DFT results

Crystal; Symmetry; Case; Method; Result
Na2ZnGeTe4; I-4; -; hybrid DFT (HSE06); calculated energy gap 1.93 eV
Mo2FePt9; P4/mmm; -; r2SCAN+rVV10; magnetic moment per atom 0.65 μ_B/atom
Pb2MgZn3S6; Pm; -; DFT-PBEsol; V/N 22.6 Å³ per atom
Sb3NbO7; C222_1; -; DFT (LDA); directionally averaged hole effective mass (harmonic mean) 0.936 m_0
FeCo3B4; Pm; -; DFT (LDA); calculated energy gap 0.00 eV
VZrPt2S8; P3m1; at 1 GPa; PBEsol+DMFT; "maximum long-time d-shell magnetic moment in the paramagnetic phase 1.146 μB; instantaneous d-shell moment (maximum over sites) 2.003 μB; quasiparticle mass renormalisation 1.995"
In3AlP3As; P3m1; -2.25% biaxial strain in the (0001) plane, other dimensions held; r2SCAN+D4; "directionally averaged hole effective mass (harmonic mean) 0.241 m_0; total energy per atom referenced to zero strain 14.45 meV atom⁻¹; average in-plane normal stress (+ tensile, − compressive) -4.288 GPa"
Cu4Al; R-3m; -; DFT-PBEsol; "lattice parameter a 2.612 Å; lattice parameter c 30.71 Å; theoretical density 7.716 g/cm^3; average distance from each atom to its closest neighbor 2.531 Å; shortest Cu–neighbor distance in the first coordination shell 2.514 Å; maximum distance from Cu to its first-shell neighbors 2.612 Å"